## ScHf2Cu9 (C2/m), Ag substituting for Cu (site 3 of 3), 1 in 27
HSE06 results
remark: doubtful: it includes the strain energy of another functional's geometry
substitutional energy: 0.51 eV

## B5P2As2Sb (Imm2), Ga substituting for B (next to 2 As and 2 Sb), 1 in 25
PET-OMat-S (machine-learned potential) results
substitutional energy: 1.16 eV

## LaPd4Zn8 (C2/m), Ga substituting for Zn (14-fold site), 1 in 16
r2SCAN results
substitutional energy: -0.27 eV

## Pd$_{3}$CaSr$_{2}$Sb$_{4}$ (C222, no. 21), In replacing Pd (InPd) (8-fold site), 1 out of 9
PBEsol results
substitutional energy: 0.23 eV

## ordered Ge$_{0.125}$Si$_{0.875}$ (Pmma, no. 51), Ga replacing Si (GaSi) (site 4 of 5), 1 out of 28
HSE06 results
remark: doubtful: it includes the strain energy of another functional's geometry
substitutional energy: 0.87 eV

## Co$_{4}$Mg$_{3}$Si$_{4}$ (I$\bar{4}$3m, no. 217), Cd replacing Mg (CdMg), 1 out of 12
LDA results
remark: doubtful: it includes the strain energy of another functional's geometry
substitutional energy: 0.61 eV

## Co2AlSi2 (P-3m1), As substituting for Al, 1 in 6
PET-MAD-S 1.6 (machine-learned potential) results
substitutional energy: 1.56 eV

## delta′-Ti$_{2}$N (I4$_{1}$/amd, no. 141), Sr replacing Ti (SrTi), 1 out of 20
PBEsol results
substitutional energy: 4.31 eV

## Ga$_{4}$Pt$_{4}$Ca$_{3}$ (I$\bar{4}$2m, no. 121), Al replacing Ga (AlGa), 1 out of 12
r2SCAN+SOC results
remark: doubtful: it includes the strain energy of another functional's geometry
substitutional energy: -0.30 eV

## CaAgRhH6 (F-43m), Na substituting for Ca, 1 in 8
MACE-MPA-0 (machine-learned potential) results
substitutional energy: 2.18 eV

## 6R-TaS$_{2}$, Hf replacing Ta (HfTa) (site 1 of 2), 1 out of 8
HSE06+D3(BJ) results
substitutional energy: -1.44 eV

## ordered Sn$_{0.25}$Si$_{0.75}$ (P3m1, no. 156), Ge replacing Sn (GeSn) (site 2 of 2), 1 out of 8
BLYP results
remark: doubtful: it includes the strain energy of another functional's geometry
substitutional energy: -0.40 eV